hydroxylated α-Al2O3(0001) slab bearing 15.3 bridging OH per square nanometer of surface, gain peak (mostly the C-H stretch of CH bonded to two C) in the infrared difference spectrum (after less before, reacting groups only, field normal to the surface, 20 cm-1 line width) of the step O-H* + Hf(MeCp)2Me(OMe) → O-Hf(MeCp)2(OMe)* + CH4, 1.4 nm² supercell by r2SCAN+rVV10 (remark: not checked against measurements; the product may have lower forms) → infrared intensity gained (per cell, as that of one line of the same height) 12 km/mol
single Cr adatom on freestanding monolayer graphene with a divacancy edged by 4 alternating N and O dopants by rev-vdW-DF2 on r2SCAN+rVV10 geometries (remark: the same calculation in r2SCAN+rVV10 missed its lab check) → binding energy (at its deepest site, against the free atom, positive if bound) 3.56 eV, energy relative to an adatom on the pristine sheet (at its deepest site) -3.15 eV
W(CO)6 on p(2×1)-O/Mo(110), 0.5 ML O in threefold hollows, molecularly adsorbed at 0.89 per nm² by r2SCAN+rVV10 (remark: not checked against measurements; at best metastable, as a reacted form is lower in r2SCAN+rVV10) → adsorption energy (negative if bound) -0.92 eV
SnCl4 + Al(CH3)3 → Sn(CH3)Cl3 + Al(CH3)2Cl ligand-exchange transition state in the gas phase, on the singlet surface by ωB97X-D3(BJ) → Al-Cl distance (forming bond) 2.49 Å, Al-Cl Mayer bond order (forming bond) 0.35